| formula | case | theory | remark | result |
|---|---|---|---|---|
| gas-phase reaction BH2(nPr) → BH + C3H8 | - | r²SCAN-D4//PBE0-D3(BJ) | not checked against measurements; the program warned about an electronic state | reaction enthalpy change, ΔH_rxn (298 K) 374.0 kJ/mol |
| the gas-phase reaction Si(CH3)3(N(CH3)2) + SiH(OSiH3)3 → Si(CH3)3(Si(OSiH3)3) + HN(CH3)2 | second reactant: a molecular model of a hydride; surface modeled: silica | r²SCAN-D4//ωB97X-D3(BJ) | not checked against measurements | enthalpy change from reactants to products at 298 K 65.4 kJ/mol |
| the gas-phase reaction BiH2(OMe) → BiH + MeOH | - | CCSD(T)//PBE0-D3(BJ) | not checked against measurements; spin-orbit coupling is treated only roughly | reaction enthalpy change, ΔH_rxn (298 K) -0.7 kJ/mol |
| the gas-phase insertion InF3 + SiCl2 → In(SiCl2F)F2 | - | ωB97M-V//ωB97X-D3(BJ) | - | enthalpy change from reactants to products at 298 K -271.7 kJ/mol; Δ_rG(100 °C, 1 bar) -213.7 kJ/mol; Δ_rG(200 °C, 1 bar) -197.2 kJ/mol; Δ_rG(300 °C, 1 bar) -180.7 kJ/mol; Δ_rG(400 °C, 1 bar) -164.3 kJ/mol |
| homogeneous gas-phase protolytic reaction between SiH₂Cl₂ and CH₃CH(CH₃)OH producing SiHCl₂OCH(CH₃)₂ and H₂ | - | r²SCAN-D4//ωB97X-D3(BJ) | - | enthalpy change from reactants to products at 298 K -116.4 kJ/mol |
| gas-phase reaction Si(CH3)3(NHSi(CH3)3) + Si(NH2)4 → Si(CH3)3(NHSi(NH2)3) + Si(CH3)3(NH2) | second reactant: a molecular model of an amino group; surface modeled: silicon nitride | r²SCAN-D4//ωB97X-D3(BJ) | not checked against measurements | enthalpy change from reactants to products at 298 K 0.7 kJ/mol |
| the gas-phase protolysis Ir(Me-amd)(CO)2 + N2H4 → Ir(NH2NH)(CO)2 + HMe-amd | HMe-amd: N,N'-dimethylacetamidine, Me-amd: N,N'-dimethylacetamidinate | PW6B95-D3(BJ)//ωB97X-D3(BJ) | the same calculation in ωB97M-V missed its lab check on transition metals' reaction enthalpies | enthalpy change from reactants to products at 298 K 55.4 kJ/mol |
| gas-phase reaction MoO2F2 + SiH4 → MoO2HF + SiH3F | - | CCSD(T)//PBE0-D3(BJ) | not checked against measurements | reaction enthalpy change, ΔH_rxn (298 K) -5.9 kJ/mol |
| gas-phase reaction SiI2(CH3)2 → SiI2CH3 + CH3 | - | RPBE//PBE0-D3(BJ) | not checked against measurements | molar enthalpy of reaction at 298 K 314.4 kJ/mol |
| gas-phase reaction GeH4 → GeH2 + H2 | - | r²SCAN-D4//PBE0-D3(BJ) | not checked against measurements | reaction enthalpy change, ΔH_rxn (298 K) 176.1 kJ/mol |
| gas-phase reaction Ti(nPr)4 → TiH(nPr)3 + propene | - | PBE0-D3(BJ) | not checked against measurements | reaction enthalpy change, ΔH_rxn (298 K) 132.9 kJ/mol; molar reaction entropy Δ_rS_m at 298 K and 1 bar 168 J/(mol K) |
| the gas-phase reaction SiCl2I2 → SiCl2I + I | - | CCSD(T)//PBE0-D3(BJ) | - | molar enthalpy of reaction at 298 K 289.5 kJ/mol |
| gas-phase reaction Ge(NEt2)4 → GeH(NEt2)3 + EtN=CHMe | - | r²SCAN-D4//PBE0-D3(BJ) | not checked against measurements | reaction enthalpy change, ΔH_rxn (298 K) 88.2 kJ/mol |
| gas-phase reaction Ti(OiPr)4 → Ti(OH)(OiPr)3 + propene | - | ωB97M(2)//PBE0-D3(BJ) | not checked against measurements | reaction enthalpy change, ΔH_rxn (298 K) 76.2 kJ/mol |
| gas-phase reaction Al(N(CH3)2)2(acac) → Al(N(CH3)2)(CH3N)(acac) + CH3 | acac: acetylacetonate | rev-vdW-DF2//PBE0-D3(BJ) | not checked against measurements | molar enthalpy of reaction at 298 K 357.1 kJ/mol |
| the gas-phase abstraction TaH3Cp2 + H → TaH2Cp2 + H2 | - | PBE0-D3(BJ)//ωB97X-D3(BJ) | the same calculation in ωB97M-V missed its lab check on transition metals' reaction enthalpies; strong spin-orbit coupling is left out | enthalpy change from reactants to products at 298 K -159.9 kJ/mol |
| the gas-phase reaction La(NEtMe)3 → LaH(NEtMe)2 + MeN=CHMe | - | PBE0-D3(BJ) | not checked against measurements | reaction enthalpy change, ΔH_rxn (298 K) 177.5 kJ/mol; molar reaction entropy Δ_rS_m at 298 K and 1 bar 189 J/(mol K) |
| the gas-phase reaction Al(C2H5)2(EtCp) → Al(C2H5)(EtCp) + C2H5 | - | RPBE//PBE0-D3(BJ) | not checked against measurements | molar enthalpy of reaction at 298 K 236.6 kJ/mol |
| gas-phase protolysis Rh(cod)Cp + HCl → Rh(cod)Cl + CpH | cod: 1,5-cyclooctadiene | ωB97M-V//ωB97X-D3(BJ) | this method missed its lab check on transition metals' reaction enthalpies | enthalpy change from reactants to products at 298 K 80.0 kJ/mol; Δ_rG(100 °C, 1 bar) 64.2 kJ/mol; Δ_rG(200 °C, 1 bar) 60.0 kJ/mol; Δ_rG(300 °C, 1 bar) 55.9 kJ/mol; Δ_rG(400 °C, 1 bar) 51.9 kJ/mol |
| the gas-phase reaction La(NHtBu)3 → La(NH2)(NHtBu)2 + Me2C=CH2 | - | CCSD(T)//PBE0-D3(BJ) | not checked against measurements | reaction enthalpy change, ΔH_rxn (298 K) 68.8 kJ/mol |
| gas-phase ligand exchange between HfF₄ and Zn(C₂H₅)₂ to form Hf(C₂H₅)F₃ and Zn(C₂H₅)F | - | PBE0-D3(BJ)//ωB97X-D3(BJ) | not checked against measurements | enthalpy change from reactants to products at 298 K 96.5 kJ/mol |
| homogeneous gas-phase protolytic reaction between MoO₂F₂ and HCl producing MoO₂ClF and HF | - | CCSD(T)//ωB97X-D3(BJ) | the same calculation in ωB97M-V missed its lab check on transition metals' reaction enthalpies | enthalpy change from reactants to products at 298 K -7.0 kJ/mol |
| the gas-phase oxidative addition Co(CH2CHCH2)(CO)2 + NH3 → CoH(CH2CHCH2)(NH2)(CO)2 | - | r²SCAN-D4//ωB97X-D3(BJ) | the same calculation in ωB97M-V missed its lab check on transition metals' reaction enthalpies; a species has a lower, rearranged form | enthalpy change from reactants to products at 298 K 97.9 kJ/mol |
| vapor-phase oxidative addition (OA) step W(CO)₅ + SiH₂Cl₂ → WH(SiHCl₂)(CO)₅ | - | PBE0-D3(BJ)//ωB97X-D3(BJ) | the same calculation in ωB97M-V missed its lab check on transition metals' reaction enthalpies; the bond is only partly broken in the product | enthalpy change from reactants to products at 298 K -98.5 kJ/mol |